## hydroxylated wurtzite ZnO(0001), with 5.6 bridging OH per nm², Zn atom (in C2H5OZn; bonded to O, and to 2 O of the surface) of the adsorbed product of the step O-ZnEt* + H2O2 → O-Zn(OEt)* + H2O (earlier: ZnEt2 binds at O-H and loses Et as C2H6), coverage 0.92 per nm²
PBEsol ΔSCF on r2SCAN+rVV10 geometries results
remark: its lab check passed, but had no case like this; the slab has an unscreened polarization field; the slab's own field lowers the top's lines by roughly 0.2 eV against the substrate's; the product may have lower forms
core-level Zn 2p3/2 binding-energy shift (relative to the substrate's own line): 0.37 eV